Computed values

formula, case, method, largest F-W-H angle [degrees]
gaseous WHF5⁻, "doublet, anion of: pentafluorohydridotungsten", ωB97X-D3(BJ), 179